DFT results

In3PAs2 (P-3m1) was studied in PBEsol, where its lowest optical phonon at the zone centre (negative if imaginary) equals 63.61 cm⁻¹. Co2NiSn (P4/mmm) was studied in LDA, where its lowest optical phonon at the zone centre (negative if imaginary) equals 130.1 cm⁻¹. Mg4Pt2SrY (Amm2) was studied in HSE06, where its lowest optical phonon at the zone centre (negative if imaginary) equals 55.74 cm⁻¹. In2Ga3P4As (R3m) was studied in PET-OMAD-S (machine-learned potential), where its lowest optical phonon at the zone centre (negative if imaginary) equals 37.18 cm⁻¹. Within PBEsol, Li3SO4F (P-43m) is found to have a lowest optical phonon at the zone centre (negative if imaginary) of 72.98 cm⁻¹. GaScZn (P-62m) was studied in PET-OMat-S (machine-learned potential), where its lowest optical phonon at the zone centre (negative if imaginary) equals 61.46 cm⁻¹. CoIr2W (Ama2) was studied in SevenNet-0 (machine-learned potential), where its lowest optical phonon at the zone centre (negative if imaginary) equals 58.42 cm⁻¹. Within LDA, Li3Se4Ta (I-42m) is found to have a lowest optical phonon at the zone centre (negative if imaginary) of 41.40 cm⁻¹. Within PET-OMAD-S (machine-learned potential), AuPd5 (P4/mmm) is found to have a lowest optical phonon at the zone centre (negative if imaginary) of 59.85 cm⁻¹. Within PBEsol, F6FePt (P-31c) is found to have a lowest optical phonon at the zone centre (negative if imaginary) of -191.0 cm⁻¹. NaRhS2 (P-3m1) was studied in PET-OMat-S (machine-learned potential), where its lowest optical phonon at the zone centre (negative if imaginary) equals 116.8 cm⁻¹. CoLu4O12Sc2 (P1) was studied in MACE-MPA-0 (machine-learned potential), where its lowest optical phonon at the zone centre (negative if imaginary) equals 81.17 cm⁻¹.